Calculated properties

- ordered Ga₀.₆Al₀.₄P (R3m), (11-20)-oriented surface, film thickness 3.9 Å: r2SCAN+D3(BJ) electron affinity (EA) 3.7 eV
- ClKO₃ phase II, (11-20)-oriented surface, film thickness 17.1 Å: r2SCAN meta-GGA electron affinity (EA) 1.0 eV
- O₄TaY (P2₁), (001)-oriented surface, film thickness 16.1 Å: DFT (PBE) electron affinity (EA) 1.1 eV
- Zn2SSe (R3m), (11-20) surface, 5.8 Å film: HSE06@PBE electron affinity (EA) 3.4 eV
- BN, two-dimensional (2D) nanosheet: PBE+D3 electron affinity (EA) 1.2 eV
- LaO₃Y, (010) thin film, thickness: approx. 8 Å, indexing: ordered cell: HSE06@PBE electron affinity (EA) 1.1 eV
- MoSTe (P-3m1), two-dimensional (2D) nanosheet, 4-layer slab: HSE06@PBE electron affinity (EA) 4.8 eV
- PbS₃Zr (Pnma), (010)-oriented surface, film thickness 5.6 Å: HSE06@PBE electron affinity (EA) 3.5 eV
- CrSiTe₃ (R-3), two-dimensional (2D) nanosheet, 2-layer slab: DFT-LDA electron affinity (EA) 4.7 eV
- ordered Si₀.₅Sn₀.₅ (Imm2), (010)-oriented surface, 11.1 Å film with H-terminated surfaces: SCAN electron affinity (EA) 3.8 eV
- ZnGa2S4 (I-42m), (101) surface, 4.7 Å film: r2SCAN meta-GGA electron affinity (EA) 4.0 eV
- Sb₂Se₂Te (R3m), two-dimensional (2D) nanosheet, 2-layer slab: DFT-LDA (remark: doubtful) electron affinity (EA) 4.6 eV
- As₂Cd₂O₇, (110) thin film, around 11 angstroms thick, outermost oxygen swapped out for sulfur: DFT (PBEsol) electron affinity (EA) 5.0 eV
- BaF₈PbSn₂ (C2/m), two-dimensional (2D) nanosheet, 2-layer slab: DFT-LDA electron affinity (EA) 2.3 eV
- cristobalite-type AsBO₄, (100)-oriented surface, film thickness 4.6 Å: PBE+D3(BJ) electron affinity (EA) 3.6 eV
- CuInSe₂ (P3m1), (11-20)-oriented surface, film thickness 8.1 Å: DFT (PBEsol) electron affinity (EA) 4.4 eV; vs experiment: CuInSe2 (I-42d): electron affinity = 4.6 eV